DFT results

Within TM, RhSn2 (space group Cmce, No. 64) (-1% equibiaxial strain in (010)) is found to have a density of states within about 0.4 eV of the Fermi level of 0.378 states/eV per atom.
Experiment gives LuGa3 (Pm-3m) a band gap of 0 eV (a metal, no gap). L12 LuGa3 was studied in HSE, where its calculated band gap equals 0.00 eV.
Within r²SCAN, Nb3Ru2Mo2 (space group R-3m, No. 166) is found to have a volume of 15.9 Å³ per atom.
Within GGA-PBEsol, Cs2TiBr4I2 (space group Immm, No. 71) is found to have a lowest optical phonon at the zone centre (negative if imaginary) of 23.74 cm⁻¹.
Within PBE0, SrPbHf2O6 (space group Pmma) (Pmma order with 67% unlike pairs) (remark: doubtful) is found to have an onset of strong absorption (10 per μm) of 5.785 eV.
VNi5 (space group Cmmm, No. 65) (uniaxially strained by +1.5% along [001]) was studied in r²SCAN, where its longest distance from Ni to its first shell of neighbours equals 2.511 Å and its mean transverse strain equals -0.540 %.
Mn2IrRh2PtAl2 (space group P-4m2, No. 115) (33% unlike-species pairs, P-4m2 ordering) was studied in PBEsol+DMFT, where its largest lasting moment of a d shell in the paramagnet equals 3.899 μB and its largest instantaneous moment of a d shell equals 4.011 μB.
Within BEEF-vdW, V8Cr (space group I4/mmm, No. 139) (with the lattice vectors of Ti8Cr) is found to have a calculated band gap of 0.00 eV.
Within MACE-MPA-0 (machine-learned potential), Ta6FeP2 (space group P-62m, No. 189) is found to have a lowest optical phonon at the zone centre (negative if imaginary) of 51.26 cm⁻¹.
ordered Hf0.5Ti0.5Zr2Sn2 (space group P4/m, No. 83) was studied in GGA-PBEsol, where its bulk modulus equals 117 GPa.
Ag3VSSe3 (space group R3m, No. 160) was studied in HSE, where its lattice constant a equals 8.635 Å, its lattice constant c equals 11.04 Å, its density equals 4.498 g/cm³ and its mean distance to the nearest neighbour equals 2.372 Å.
TiWMoCo (space group Imm2, No. 44) (with the lattice vectors of TiNbMoCo) was studied in r²SCAN, where its net moment equals 0.40 μB per atom.